DFT results

niobium at the Σ11 (332)[1-10] symmetric tilt boundary of body-centered cubic Mo, replacing Mo at the most open boundary site, coverage of one solute atom per 0.93 nm² | r2SCAN (remark: this method missed its lab check) | solute segregation energy, referenced to a substitutional site in bulk Mo (negative values favour segregation): -0.22 eV